At the r2SCAN on HSE06 geometries level, a W interstitial defect (W_i) in baddeleyite-type hafnium oxide (+1 charge state, S = 1/2, symmetry close to C1) shows a combined contribution of all hafnium atoms to the net spin magnetisation of 0.08 electrons, a combined contribution of all oxygen atoms to the net spin magnetisation of 0.24 electrons and a combined contribution of all tungsten atoms to the net spin magnetisation of 0.68 electrons.